Simulation summary

Within r2SCAN, the (010) YPdAu surface (space group Cmcm) is found to have a specific surface energy of 1.17 J/m2.